According to r²SCAN, Ir2O2F3 [Imm2, #44] has an enthalpy of formation of -1.23 eV/atom. According to r²SCAN, KClO3 [I-42m] has a r2SCAN electronic dielectric constant of 2.13. At the r2SCAN+U+rVV10 level, BiV3O6 [Pbcm] shows a largest atomic magnetic moment of 1.50 Bohr magnetons, a saturation magnetic polarisation Js of 0.21 T and an energy gain of the FM state over the most stable alternative spin configuration of -18 meV per magnetic atom. At the PBEsol level, CsRbTe [P-62m, #189] shows an enthalpy of formation of -1.01 eV/atom. At the r²SCAN level, Al2C [P21/m] shows a V/N of 12.9 A^3/atom. According to r²SCAN, Ba2RuO4(O2) [Pbcm, #57] has an enthalpy of formation of -1.82 eV/atom. According to r²SCAN, ZrAl3-type Pd3Tl has a V/N of 16.5 A^3/atom. At the r²SCAN level, CdIn2S4 [Fd-3m] shows a net magnetization of 0.00 μB per atom.